transition-state theory on RPBE//r²SCAN+rVV10 gives the reaction SnH2* → SnH* + H* (decomposition of an adsorbed fragment; the group's H moves to a surface Si atom that is two bonds from its site) bridging the two atoms of one dimer (Si and Si) on otherwise bare Si(001)-(2×1) (2.36 nm² simulation cell) (remark: r2SCAN+rVV10 missed its lab check on barriers; the path was followed in a higher electronic state) a log10 of the rate constant of crossing the barrier in s⁻¹ (400 °C) of 9.4, a log10 of the rate constant of crossing the barrier in s⁻¹ (600 °C) of 10.2, a log10 of the rate constant of crossing the barrier in s⁻¹ (800 °C) of 10.7 and a log10 of the rate constant of crossing the barrier in s⁻¹ (1000 °C) of 11.0.
transition-state theory on ωB97M-V//r²SCAN+rVV10 gives the reaction O-H* + (O)2GaEt* → (O)3Ga* + C2H6 (later ligand exchange; following O-H* + GaEt3 → O-GaEt2* + C2H6 and then O-H* + O-GaEt2* → (O)2GaEt* + C2H6; the grafted Ga is bonded to two O of the surface) on amorphous SiO2 with 4.1 OH per nm² (1.45 nm² cell) (remark: r2SCAN+rVV10 missed its lab check on barriers; may be largely strain; one patch of a glass that a learned potential made) a log10 of the rate constant of crossing the barrier in s⁻¹ (100 °C) of -13.2, a log10 of the rate constant of crossing the barrier in s⁻¹ (200 °C) of -7.8, a log10 of the rate constant of crossing the barrier in s⁻¹ (300 °C) of -4.3 and a log10 of the rate constant of crossing the barrier in s⁻¹ (400 °C) of -1.8.
transition-state theory on r²SCAN+rVV10 predicts that the reaction CH3* + H* → CH4(g) (recombinative desorption) at two neighbouring rebonded atoms at a step's foot (Ge-CH3 and Ge-H) on stepped silicon (001)-(2×1) surface, rebonded SB edge structure, all other surface sites capped by Cl (4.73 nm² simulation cell) (remark: this method missed its lab check on barriers; a state with two lone dangling bonds may have a lower, spin-polarized form) has a log10 of the rate constant of crossing the barrier in s⁻¹ (400 °C) of -4.4, a log10 of the rate constant of crossing the barrier in s⁻¹ (600 °C) of -0.3, a log10 of the rate constant of crossing the barrier in s⁻¹ (800 °C) of 2.2 and a log10 of the rate constant of crossing the barrier in s⁻¹ (1000 °C) of 3.9.
transition-state theory on r²SCAN+rVV10 gives the reaction Be (adatom) + Ga (top layer) → Be (top layer) + Ga (adatom) (an adatom's exchange into the top layer) on clean GaN(10-10) (1.32 nm² cell) (remark: not checked against measurements) a log10 of the rate constant of crossing the barrier in s⁻¹ (700 °C) of 10.6, a log10 of the rate constant of crossing the barrier in s⁻¹ (900 °C) of 11.0 and a log10 of the rate constant of crossing the barrier in s⁻¹ (1100 °C) of 11.3.
transition-state theory on r²SCAN+rVV10 gives the reaction O-H* + O-Hf(NEtMe)3* → (O)2Hf(NEtMe)2* + HNEtMe (later ligand exchange; following O-H* + Hf(NEtMe)4 → O-Hf(NEtMe)3* + HNEtMe; the grafted Hf is bonded to two O and one OH of the surface) on hydroxylated monoclinic HfO2(001), with 7.6 bridging OH per nm² (1.06 nm² cell) (remark: this method missed its lab check on barriers) a log10 of the rate constant of crossing the barrier in s⁻¹ (100 °C) of 7.5, a log10 of the rate constant of crossing the barrier in s⁻¹ (200 °C) of 8.6, a log10 of the rate constant of crossing the barrier in s⁻¹ (300 °C) of 9.3 and a log10 of the rate constant of crossing the barrier in s⁻¹ (400 °C) of 9.9.
transition-state theory on rev-vdW-DF2//r²SCAN+rVV10 predicts that the reaction BH2* → BH* + H* (decomposition of an adsorbed fragment; the group's H moves to a surface Si atom that is two bonds from its site) at two neighbouring top atoms (Si-BH2 and bare Si) on 4H-SiC (0001) surface with the remaining sites H-covered (0.98 nm² simulation cell) (remark: r2SCAN+rVV10 missed its lab check on barriers) has a log10 of the rate constant of crossing the barrier in s⁻¹ (1100 °C) of 10.2, a log10 of the rate constant of crossing the barrier in s⁻¹ (1350 °C) of 10.6 and a log10 of the rate constant of crossing the barrier in s⁻¹ (1600 °C) of 10.8.
transition-state theory on r²SCAN+rVV10 predicts that the etch step *RuO2Cl + *Cl → RuO2Cl2(g) (the Ru is an adatom, and takes Cl from the terrace) on Ru(0001) at a terrace loading of 6.0 Cl/nm² (in-plane supercell area: 1.01 nm2) (remark: not checked against measurements; the products lie above the transition state; the saddle may be that of another motion) has a log10 of the rate constant of crossing the barrier in s⁻¹ (25 °C) of 11.2, a log10 of the rate constant of crossing the barrier in s⁻¹ (250 °C) of 11.7 and a log10 of the rate constant of crossing the barrier in s⁻¹ (600 °C) of 12.0.
transition-state theory on r²SCAN+rVV10 gives the reaction Si2H6(g) → SiH3* + SiH3* (dissociative adsorption) at the two atoms of one dimer (bare Si and bare Si) on H-precovered Si(001)-(2×1), reaction site excepted, with one Sb atom in the subsurface directly under the site (2.36 nm² simulation cell) (remark: this method missed its lab check on barriers; a lower path may exist) a log10 of the rate constant of crossing the barrier in s⁻¹ (from the adsorbed state, 800 °C) of 5.7 and a log10 of the rate constant of crossing the barrier in s⁻¹ (from the adsorbed state, 1000 °C) of 6.7.
transition-state theory on rev-vdW-DF2//r²SCAN+rVV10 gives the etch step *IrF + *F → IrF2(g) (the Ir is an adatom, and takes F from the terrace) on Ir(111) at a terrace loading of 1.0 F/nm² (in-plane supercell area: 1.02 nm2) (remark: not checked against measurements; a structure isn't fully relaxed; the products lie above the transition state) a log10 of the rate constant of crossing the barrier in s⁻¹ (25 °C) of 4.4, a log10 of the rate constant of crossing the barrier in s⁻¹ (250 °C) of 7.9 and a log10 of the rate constant of crossing the barrier in s⁻¹ (600 °C) of 9.8.
transition-state theory on HSE06-D3(BJ)//r²SCAN+rVV10 gives the reaction Cl* + H* → HCl(g) (recombinative desorption) at the two atoms of one dimer (Ge-Cl and Ge-H) on otherwise clean Ge(001)-2×1 at ε∥ = +1.5% (2.64 nm² simulation cell) (remark: r2SCAN+rVV10 missed its lab check on barriers; the products lie above the transition state) a log10 of the rate constant of crossing the barrier in s⁻¹ (300 °C) of -0.7, a log10 of the rate constant of crossing the barrier in s⁻¹ (400 °C) of 1.4 and a log10 of the rate constant of crossing the barrier in s⁻¹ (500 °C) of 2.9.
transition-state theory on rev-vdW-DF2//r²SCAN+rVV10 predicts that the reaction Ga (second layer) + Si (top layer) → Ga (top layer) + Si (second layer) (direct exchange between the top two layers; the two bonded atoms swap places directly, with no adatom or vacancy to help) on bare Si(001)-(2×1) surface, biaxial strain +1.5% (2.44 nm² simulation cell) (remark: not checked against measurements; a bare dimer is flat rather than buckled in some state; on this stretched face a flat dimer may be lower) has a log10 of the rate constant of crossing the barrier in s⁻¹ (400 °C) of 4.2, a log10 of the rate constant of crossing the barrier in s⁻¹ (600 °C) of 6.4, a log10 of the rate constant of crossing the barrier in s⁻¹ (800 °C) of 7.7 and a log10 of the rate constant of crossing the barrier in s⁻¹ (1000 °C) of 8.6.
transition-state theory on HSE06-D3(BJ)//r²SCAN+rVV10 predicts that the reaction Ga(CH3)3(g) → Ga(CH3)2* + CH3* (dissociative adsorption; Ga(CH3)2 goes to the N rest atom and CH3 to the Al adatom) at an adatom and the nearest rest atom (bare Al and bare N) on clean AlN(000-1) surface with aluminum adatoms in a (2×2) arrangement (1.00 nm² simulation cell) (remark: r2SCAN+rVV10 missed its lab check on barriers) has a log10 of the rate constant of crossing the barrier in s⁻¹ (from the adsorbed state, 1100 °C) of 12.5, a log10 of the rate constant of crossing the barrier in s⁻¹ (from the adsorbed state, 1350 °C) of 12.6 and a log10 of the rate constant of crossing the barrier in s⁻¹ (from the adsorbed state, 1600 °C) of 12.7.
transition-state theory on RPBE//r²SCAN+rVV10 gives the reaction NH3(g) → NH2* + H* (dissociative adsorption; NH2 goes to the In atom and H to the N atom) at two bonded surface atoms (bare In and bare N) on clean InN(10-10) (1.61 nm² cell) (remark: r2SCAN+rVV10 missed its lab check on barriers) a log10 of the rate constant of crossing the barrier in s⁻¹ (from the adsorbed state, 400 °C) of 8.5, a log10 of the rate constant of crossing the barrier in s⁻¹ (from the adsorbed state, 550 °C) of 9.3 and a log10 of the rate constant of crossing the barrier in s⁻¹ (from the adsorbed state, 700 °C) of 10.0.
transition-state theory on r²SCAN+rVV10 predicts that the reaction Be (adatom) + In (top layer) → Be (top layer) + In (adatom) (an adatom's exchange into the top layer) on clean (110) face of InAs (1.57 nm² simulation cell) (remark: not checked against measurements) has a log10 of the rate constant of crossing the barrier in s⁻¹ (400 °C) of 10.6, a log10 of the rate constant of crossing the barrier in s⁻¹ (550 °C) of 11.0 and a log10 of the rate constant of crossing the barrier in s⁻¹ (700 °C) of 11.2.
transition-state theory on r²SCAN+rVV10 gives the reaction O-Ti(NMe2)3* + H2O → O-Ti(NMe2)2(OH)* + HNMe2 (co-reactant's ligand exchange; following O-H* + Ti(NMe2)4 → O-Ti(NMe2)3* + HNMe2; the grafted Ti is bonded to one O of the surface) on hydroxylated anatase TiO2(001) (4.7 terminal OH nm⁻²) (1.28 nm² simulation cell) (remark: this method missed its lab check on barriers; a barrierless path may exist; a higher saddle may lie on the way; a lower path may exist) a log10 of the rate constant of crossing the barrier in s⁻¹ (from the adsorbed state, 300 °C) of 6.7 and a log10 of the rate constant of crossing the barrier in s⁻¹ (from the adsorbed state, 400 °C) of 7.6.
transition-state theory on rev-vdW-DF2//r²SCAN+rVV10 gives the reaction N-H* + Si2H6 → N-SiH3* + SiH4 (first ligand exchange) on NH2/NH-terminated β-Si3N4(0001) (6.0 NH2 nm⁻², 6.0 NH nm⁻²) (1.50 nm² simulation cell) (remark: r2SCAN+rVV10 missed its lab check on barriers) a log10 of the rate constant of crossing the barrier in s⁻¹ (from the adsorbed state, 300 °C) of 2.0 and a log10 of the rate constant of crossing the barrier in s⁻¹ (from the adsorbed state, 400 °C) of 3.6.
transition-state theory on r²SCAN+rVV10 predicts that the etch step *ReCl4 + *Cl → ReCl5(g) (the Re is an adatom, and takes Cl from the terrace) on Re(0001) at a terrace loading of 3.8 Cl/nm² (in-plane supercell area: 1.05 nm2) (remark: not checked against measurements; a higher saddle may lie on the way; the products lie above the transition state) has a log10 of the rate constant of crossing the barrier in s⁻¹ (25 °C) of 0.2, a log10 of the rate constant of crossing the barrier in s⁻¹ (250 °C) of 5.5 and a log10 of the rate constant of crossing the barrier in s⁻¹ (600 °C) of 8.3.
transition-state theory on rev-vdW-DF2//r²SCAN+rVV10 predicts that the reaction O-HfCl3* + H2O → O-HfCl2(OH)* + HCl (co-reactant's ligand exchange; following O-H* + HfCl4 → O-HfCl3* + HCl; the grafted Hf is bonded to one O and two OH of the surface) on hydroxylated α-Al2O3(0001), with 15.3 bridging OH per nm² (1.37 nm² cell) (remark: r2SCAN+rVV10 missed its lab check on barriers; the products lie above the transition state) has a log10 of the rate constant of crossing the barrier in s⁻¹ (from the adsorbed state, 300 °C) of 8.3 and a log10 of the rate constant of crossing the barrier in s⁻¹ (from the adsorbed state, 400 °C) of 9.0.
transition-state theory on rev-vdW-DF2//r²SCAN+rVV10 gives the reaction Al (second layer) + Ge (top layer) → Al (top layer) + Ge (second layer) (direct exchange between the top two layers; the two bonded atoms swap places directly, with no adatom or vacancy to help) on clean germanium-terminated silicon (001) surface, 2×1 (2.36 nm² simulation cell) (remark: not checked against measurements) a log10 of the rate constant of crossing the barrier in s⁻¹ (from an intermediate, 400 °C) of 6.9, a log10 of the rate constant of crossing the barrier in s⁻¹ (from an intermediate, 600 °C) of 8.5, a log10 of the rate constant of crossing the barrier in s⁻¹ (from an intermediate, 800 °C) of 9.5 and a log10 of the rate constant of crossing the barrier in s⁻¹ (from an intermediate, 1000 °C) of 10.1.
transition-state theory on HSE06-D3(BJ)//r²SCAN+rVV10 gives the etch step (*N)(*O)2Si(NH2) + HF(g) + H2O(g) → (*N)(*O)2SiF + H2O(g) + NH3(g) (HF replacing NH2, with H2O as the proton's relay) on amorphous Si2N2O with 1.7 NH2, 3.4 OH and 3.4 NH per nm² (at the Si that starts bonded to O at 1.63, O at 1.64, N at 1.71 and N at 1.72 Å, whose 1.71 Å bond breaks, 1.18 nm² cell) (remark: r2SCAN+rVV10 missed its lab check on barriers; its edge-sharing tetrahedra may be unusually reactive; one patch of a glass that a learned potential made; one site of one small amorphous model; the products lie above the transition state; the surface is metastable, as it has a lower form) a log10 of the rate constant of crossing the barrier in s⁻¹ (from the adsorbed state, 25 °C) of 2.2, a log10 of the rate constant of crossing the barrier in s⁻¹ (from the adsorbed state, 250 °C) of 6.4 and a log10 of the rate constant of crossing the barrier in s⁻¹ (from the adsorbed state, 600 °C) of 8.6.